r2SCAN+D3(BJ) predicts that As_O (site 1 of 4) in O5TaV in No. 62 (1 in 20) has a calculated gap between the highest occupied and lowest unoccupied levels of 0.000 eV.